Calculated properties

Crystal & System & Theory & Minimum interatomic distance between Cl of the adsorbed molecule and Zr of the substrate surface [Å] & Closest Mo···S contact, Mo of the molecule to S of an inhibitor [Å] & Minimum interatomic distance between O of the adsorbed molecule and Zr of the substrate surface [Å] & Vertical distance of the precursor's Mo above the undisturbed layer's highest heavy atom [Å] & net Bader charge of the adsorbed molecule [e] \\
\hline
hydroxylated monoclinic ZrO$_2$($\bar{1}$11) facet bearing 4.5 bridging OH groups per square nanometer & MoO2Cl2 adsorbed on a full inhibitor layer of butanethiol (bound by BuSH + OH* → C4H9S* + H2O; 3.0 per nm²), 1.33 nm² supercell & r2SCAN+rVV10 & 2.66 & 2.51 & 2.25 & -3.5 & -0.36 \\